DFT results

| Crystal | Symmetry | Case | Functional | DOS within ~0.4 eV of EF [states/eV per atom] | Spin polarization P close to the Fermi level [%] | Total spin moment per cell [μ_B] | Largest local magnetic moment (spin contribution) [μ_B] |
|---|---|---|---|---|---|---|---|
| YCo2In | Pmma | Al substituting for In, 1 in 8 | HSE | 0.317 | 28.78 | 30.18 | 2.169 |